Calculated properties

| crystal | case | theory | remark | oxygen-17 quadrupolar coupling C_Q [MHz] |
|---|---|---|---|---|
| low-density amorphous InGaZnO4 (5.53 g/cm³) | O atom (bonded to 1 In, 1 Ga and 2 Zn; 3.61 Å from the defect) at interstitial H (charge -1; as H on metal; nearest metals Zn at 1.7 Å, In at 1.9 Å, Zn at 2.9 Å, In at 2.9 Å and In at 3.4 Å) | LAK on r2SCAN geometries | such values missed their lab check; a learned potential made the glass; usually not the lowest form at this charge | -3.42 |